Formula	Symmetry	System	Theory	Calculated Eg [eV]
Ba₄AsCl₅	Immm	-	DD-r2SCANH	3.1
CoRuNiSi₆	P3m1	-	r2SCAN meta-GGA	0.0
Fe₂NiZnC	P4/mmm	parallel spins	DFT (PBEsol)	0.0
Na₂La₂SbCl₅	I4/mmm	P = 0.5 GPa	GW (G0W0@r2SCAN)	0.5
InSnO₃	P-31m	-2.4% biaxial strain parallel to (0001), zero out-of-plane strain	HSE12	3.0
HfMo₃C₂N₂	C2/m	-	DFT (PBEsol)	0.0
KNaCdSnS4	I-4	I-4 order with 100% unlike pairs	HSE06 hybrid DFT	3.1
CdHg₃MgTe₅	R3m	P = 1.5 GPa	HSE06 hybrid DFT	0.6